Within DFT-r2SCAN, ordered K0.5Li0.5Br (Cmcm) is found to have an atomic volume of 29.4 Å³/atom.

Within DFT-PBEsol, a (100)-oriented slab of MgScZr (roughly 8 Å in thickness, outermost Mg sites occupied by Cd) is found to have an avg. NN distance rNN of 3.018 Å, a geometric thickness (center to center of the outermost atoms) of 6.368 Å and a substituent–host nearest-neighbor distance in the film of 3.081 Å.

Within PET-OMAD-S (machine-learned potential), a neutral P vacancy in PS4Sc4 (I4/m) (36 atoms per supercell, pure elements as reference) is found to have an E_f of 2.39 eV.

A (10-10) slab of Cu2Si (P-62m) (15.9 Å slab) was studied in DFT-HSE06 (remark: doubtful: it includes the strain energy of another functional's geometry), where its surface energy σ equals 1.13 J/m2.

Within DFT-HSE06, Mo2Co3Rh3 (Pm) is found to have a calculated Eg of 0.00 eV.

A (0001) slab of AuPt3Sb8 (R-3) (7.5 Å slab) was studied in r2SCAN+SOC (remark: doubtful: it includes the strain energy of another functional's geometry), where its surface energy σ equals 1.19 J/m2.

A (10-11) slab of Be2MgN2 (P-3m1) (6.8 Å slab) was studied in PBEsol+D3 (remark: doubtful: it includes the strain energy of another functional's geometry), where its surface energy σ equals 2.02 J/m2.

Within SCAN+rVV10, a sheet of SnAsTe3 is found to have an electronic DOS in a window of about ±0.4 eV centered on the Fermi energy of 0.432 states/eV per atom.

Ag2AsCs3PRb (Pm) was studied in DFT-HSE06, where its mean Cs–neighbor distance (15 nearest neighbors) equals 3.980 Å and its mean Rb–neighbor distance (15 nearest neighbors) equals 3.982 Å.

Within DFT-HSE06, substitutional Si on the As site in AlAs2Ga3P2 (Amm2) (1/8 substitution) is found to have a calculated largest eigenvalue gap in the neighborhood of the Fermi level of 1.432 eV and a calculated HOMO-LUMO energy gap ΔEHL of 0.000 eV.

A (111) slab of Hf6In2S (Fm-3m) (10.5 Å slab) was studied in DFT-HSE06, where its electron work function equals 4.09 eV.

A (100) slab of HKSe3 (P-1) (12.6 Å slab) was studied in DFT-HSE06 (remark: doubtful: it includes the strain energy of another functional's geometry), where its surface energy σ equals 0.10 J/m2.

Within DFT-PBEsol, substitutional Bi on the As site in As2BaNbNi (I-4m2) (1/10 substitution) is found to have an electronic DOS in a window of about ±0.4 eV centered on the Fermi energy of 0.733 states/eV per atom.

Within DFT-PBEsol, Co3Cu (P3m1) is found to have a lattice parameter a of 2.460 Å and a c-axis lattice parameter of 24.29 Å.

A neutral O interstitial in GaInN3Sc (C2) (36 atoms per supercell, pure elements as reference) was studied in DFT (LDA) (remark: doubtful: it includes the strain energy of another functional's geometry), where its E_f equals -0.67 eV.

BaGa2Ge2 (Cmcm) was studied in WC, where its electronic DOS in a window of about ±0.4 eV centered on the Fermi energy equals 0.202 states/eV per atom.